Calculated properties

r2SCAN+rVV10//rev-vdW-DF2 gives the H-elimination step cyclo[CH2CH2CH2CH2CH2CH]* → cyclo[CH2CH2CH2CH2CHCH]* + H* on an Rh(100) slab (remark: the same calculation in rev-vdW-DF2 missed its lab check) a forward barrier Ea,fwd, referenced to the adsorbed reactant of 0.29 eV.